{"compound": "tetragonal Ba2MgAgAu", "space_group": "P4/nmm, #129", "method": "DFT-r2SCAN", "volume [Å³/atom]": 34.8}
{"compound": "W3MoB4", "space_group": "Imm2", "method": "DFT-r2SCAN", "mean Bader charge (W) [e]": 0.82, "mean Bader charge (Mo) [e]": 0.76, "mean Bader charge (B) [e]": -0.80}
{"compound": "monoclinic YScZr", "space_group": "C2/m, #12", "method": "DFT-r2SCAN", "magnetic moment [μB/atom]": 0.00}
{"compound": "hexagonal Zr3NiIrPdAl3", "space_group": "P-6, #174", "method": "DFT-r2SCAN", "mean Bader basin volume (Zr) [Å³]": 13.9, "mean Bader basin volume (Ni) [Å³]": 24.7, "mean Bader basin volume (Ir) [Å³]": 28.8, "mean Bader basin volume (Pd) [Å³]": 25.4, "mean Bader basin volume (Al) [Å³]": 10.7}
{"compound": "rhombohedral AgUSe3", "space_group": "R-3, #148", "method": "r2SCAN+rVV10", "electrons per atom (filled shells, Ag 4d)": 9.8, "band centre from the valence band top (filled shells, Ag 4d) [eV]": -3.19, "electrons per atom (filled shells, U 6d)": 2.6, "electrons per atom (filled shells, U 5f)": 2.8, "band centre from the valence band top (filled shells, U 5f) [eV]": -0.69, "electrons per atom (filled shells, Se 4p)": 4.4}
{"compound": "monoclinic Mg3Cu4Al2", "space_group": "C2/m, #12", "method": "DFT-r2SCAN", "interband ε2 (3 eV)": 12, "interband ε2 (5 eV)": 4.2}
{"compound": "HfAu3", "space_group": "Pmmn", "method": "DFT-r2SCAN", "resistivity times mean free path along worst axis [×10⁻¹⁶ Ω m²]": 22.1}
{"compound": "CuCoMn4S8", "space_group": "F-43m", "method": "DFT-r2SCAN", "states at the Fermi level per eV per atom of its element (Cu 3d)": 0.23, "states at the Fermi level per eV per atom of its element (Co 3d)": 0.67, "states at the Fermi level per eV per atom of its element (Mn 3d)": 0.29, "states at the Fermi level per eV per atom of its element (S 3p)": 0.26}
{"compound": "tetragonal Hf5FeSb2", "space_group": "I4/mcm, #140", "method": "DFT-r2SCAN", "states at Fermi level with spin-orbit coupling [per eV per atom]": 0.74}
{"compound": "hexagonal Y3IrAl3Ge2", "space_group": "P-62m, #189", "method": "DFT-r2SCAN", "states at the Fermi level [per eV per atom]": 0.24}
{"compound": "orthorhombic MgZrZnAl", "space_group": "Pmmm, #47", "method": "DFT-r2SCAN", "absorption of a small sphere in water (400 to 700 nm) [μm²/μm³]": 15, "absorption of a small sphere in water (700 to 1350 nm) [μm²/μm³]": 6.9}
{"compound": "rhombohedral KNa2PuCl6", "space_group": "R3, #146", "method": "r2SCAN+rVV10", "distance to the next valence band of its spin [eV]": 0.21, "distance to the valence top of the other spin [eV]": 2.50}
{"compound": "WNi2Rh", "space_group": "I-4m2", "method": "DFT-r2SCAN", "interband ε2 (3 eV)": 39, "interband ε2 (5 eV)": 8.7}
{"compound": "LiRaPo2", "space_group": "P4/nmm", "method": "r2SCAN+rVV10", "electrons per atom (filled shells, Po 6p)": 5.0, "band centre from the Fermi level (filled shells, Po 6p) [eV]": -3.08}
{"compound": "tetragonal Hg2PuF8", "space_group": "I-4, #82", "method": "r2SCAN+U", "sizes of spin moments (with spin-orbit coupling, Pu) [μB]": 3.35, "net spin moment (with spin-orbit coupling) [μB per formula unit]": 3.84}
{"compound": "orthorhombic ScPtSi2", "space_group": "Cmcm, #63", "method": "DFT-r2SCAN", "resistivity times mean free path along worst axis [×10⁻¹⁶ Ω m²]": 33.8}
{"compound": "Na3Mn2PuSe6", "space_group": "C2/m", "method": "DFT-HSE06", "calculated gap of one spin [eV]": 3.19}
{"compound": "tetragonal VMn2Pd9", "space_group": "P4/mmm, #123", "method": "DFT-r2SCAN", "mean Bader basin volume (V) [Å³]": 10.0, "mean Bader basin volume (Mn) [Å³]": 10.9, "mean Bader basin volume (Pd) [Å³]": 16.1}
{"compound": "MoFePt2", "space_group": "I4/mmm", "method": "DFT-r2SCAN", "resistivity times mean free path along worst axis [×10⁻¹⁶ Ω m²]": 14.5, "spin polarisation of current [%]": -28}
{"compound": "CsSbSe2", "space_group": "P21/c", "method": "r2SCAN+rVV10", "field gradient Vzz (Cs) [×10²¹ V/m²]": 4.34, "field gradient's asymmetry (Cs)": 0.12, "quadrupole coupling size (Cs) [MHz]": 0.360, "highest NQR line (Cs) [MHz]": 0.077, "field gradient Vzz (Sb) [×10²¹ V/m²]": -22.8, "field gradient's asymmetry (Sb)": 0.73}
{"compound": "tetragonal TiV4Mn5", "space_group": "P4/mmm, #123", "method": "DFT-r2SCAN", "plasma frequency [eV]": 3.69, "rms Fermi velocity [×10⁵ m/s]": 3.85, "resistivity times mean free path [×10⁻¹⁶ Ω m²]": 15.8, "lowest plasma frequency [eV]": 3.47, "highest plasma frequency [eV]": 3.80, "resistivity times mean free path along best axis [×10⁻¹⁶ Ω m²]": 14.4}
{"compound": "NaYb2F7", "space_group": "Cmm2", "method": "DFT-r2SCAN", "electron effective mass [m_e]": 36.00}
{"compound": "VRhH", "space_group": "P4/mmm", "method": "DFT-r2SCAN", "width of hyperbolic range [eV]": 0.00, "mean interband ε2 from 800 to 2500 nm": 34}
{"compound": "monoclinic K2Ge2Se5", "space_group": "P2_1/m, #11", "method": "r2SCAN+rVV10 shifted to the HSE06 gap", "refractive index at 589 nm (at 45° from a)": 2.34, "refractive index at 589 nm (along b)": 2.35, "refractive index at 589 nm (at 44° from c)": 2.39}